Computed values

Na4AlHfSi2O8(PO4) (Cc), Na vacancy; r2SCAN, against HSE06's band edges; acceptor ionization energy ΔEA from the valence band edge: 1.57 eV; deepest defect level measured from the nearest band edge: 1.57 eV
ZnAl2O4 spinel (Fd-3m); an optimally tuned hybrid (PBE-based); SR exact-exchange weight from optimal tuning: 33.9 %; WF spread Ω for the orbital used to tune the hybrid: 0.84 Å²
ZrHf4N5 (I4/m); GGA-PBEsol; formation energy: -1.9 eV per atom
TlGaS (P31m); r2SCAN+rVV10; elastic shear modulus: 16 GPa; Young's modulus: 43 GPa
RhScGe (Pnma), neutral V(Rh) defect; r2SCAN meta-GGA; net moment change per monovacancy (ΔM_vac): 0.00 Bohr magnetons
MoRu3 (P-6m2), (0001) surface; r2SCAN meta-GGA; surface energy σ: 2.4 J/m2
Mg2Si2AsP3 (C2); HSE06 hybrid DFT; theoretical band-gap energy: 1.9 eV
Ho2TeSe2 (Fddd); HSE06 hybrid DFT (remark: 4f levels left out); theoretical band-gap energy: 1.3 eV
AgMg7V8O16 (P-1); r2SCAN meta-GGA; total magnetic moment per atom: 0.0 μ_B/atom
BaGeTeO6 (P312); r2SCAN meta-GGA; formation energy: -2.0 eV per atom
Nb3B4 (Immm); r2SCAN meta-GGA; bulk modulus B: 284 GPa
SnNiCu2O4(11-1) (P2/m); r2SCAN meta-GGA; IP: 4.9 eV
B2 GaCo(221); r2SCAN meta-GGA; work function Φ: 4.6 eV
HgAg2SiSe3S(010) (Pmn21); r2SCAN+rVV10; IP: 5.4 eV
BeGd2SrO5 (Pnma); r2SCAN meta-GGA; mean atomic volume: 12 Å^3/atom
anti-Th3P4-type Bi3La4; r2SCAN+rVV10; elastic shear modulus: 29 GPa; Young's modulus: 74 GPa